Au9Sn [C2/m], (100) surface, 9.3 Å slab
functional: SevenNet-l3i5 (machine-learned potential)
surface energy: 0.8 J/m²

CoFeMnPd [P4mm], (110) surface, 5.8 Å slab
functional: DFT (PBEsol)
work function: 4.8 eV

AuIr2La3Mg3 [P31m], Mg_Ir^{0} defect, 27-atom host supercell, chemical potentials taken from the elemental phases
functional: r2SCAN meta-GGA
remark: doubtful: it includes the strain energy of another functional's geometry
formation energy: 2.5 eV

Ti2O3 (titanium sesquioxide), (11-20) surface slab, thickness ~8 Å, Se replacing the outermost O atoms
functional: HSE06 hybrid DFT
calculated band gap: 0.0 eV

Al2LaY [P4/mmm], Ga_Al defect, substitution level 1/16
functional: r2SCAN meta-GGA
substitution energy: -0.4 eV

BaCuSn [P63/mmc], V_Sn^{0} defect, 24-atom host supercell, chemical potentials taken from the elemental phases
functional: PET-MAD-S 1.6 (machine-learned potential)
formation energy: 1.7 eV

C7Hf4Nb2Ti [Imm2], Ta_Nb defect (site 1 of 2), substitution level 1/4
functional: HISS
density of states within about 0.4 eV of the Fermi level: 0.172 states/eV per atom

Sn5Ge3O8 [Pmm2], sheet, 2 layers
functional: r2SCAN+rVV10
cleavage energy: 0.6 J/m²

AuCa6Zn5 [Cmmm], (010) surface, 15.3 Å slab
functional: HSE06 hybrid DFT
work function: 3.2 eV

Cu2Mg4Y [R-3m], C_i^{0} defect, 28-atom host supercell, chemical potentials taken from the elemental phases
functional: r2SCAN meta-GGA
formation energy: 0.8 eV

InIrRhZr [I-4m2], Co_Ir defect, substitution level 1/8
functional: DFT (PBEsol)
density of states within about 0.4 eV of the Fermi level: 0.336 states/eV per atom

Pd2Sn3Y3 [P-62m]
functional: DFT (PBEsol)
density of states within about 0.2 eV of the Fermi level: 0.512 states/eV per atom